Simulation summary

Compound	System	Method	Remark	C_Q(¹⁷O) [MHz]	Electric-field-gradient (EFG) asymmetry η
amorphous InGaZnO₄ with a low mass density of 5.24 g cm⁻³	O atom (bonded to 2 In and 2 Zn; 2.57 Å from the defect) at interstitial H (charge +1; as a hydroxyl; nearest metals Ga at 2.3 Å, Zn at 2.5 Å, In at 2.6 Å, Ga at 2.8 Å and Zn at 3.4 Å)	r²SCAN	such values missed their lab check; a learned potential made the glass; includes a lasting rearrangement of the glass	-2.45	0.68